[PBEsol] Cu3NbSe4 (space group P-42m), Sb substituting for Nb, under -3% of biaxial strain in the (001) plane (on the ordered crystal's own axes), 1 in 4: substitution energy E_sub = 4.27 eV
[PBE] rhombohedral Ga2NP (space group R3m), carbon at the phosphorus position, 1 in 7 (remark: doubtful: it includes the strain energy of another functional's geometry): substitution energy E_sub = 1.35 eV
[revPBE] tetragonal TaAlO4 (space group I4_1md), zinc at the aluminum position, 1 in 6 (remark: doubtful: it includes the strain energy of another functional's geometry): substitution energy E_sub = 5.10 eV
[RPBE] 211 MAX phase AlV2C, molybdenum at the vanadium position, 1 in 16 (remark: doubtful: it includes the strain energy of another functional's geometry): substitution energy E_sub = 0.50 eV